Computed values

We ran DFT-PBEsol on a Li-on-Pd substitution in PdAl<sub>2</sub> intermetallic (Pnma) (substitution level 1/8) and found that its density of states within about 0.4 eV of the Fermi level is 0.252 states/eV per atom. When a neutral Se vacancy (next to 1 Mg, 3 Na and 2 Zr) in Na2MgZrSe4 (P2/m) (32-atom cell) is calculated with RS-DDH, the calculated widest gap near the Fermi level is 1.364 eV and the calculated gap between filled and empty levels is 0.852 eV.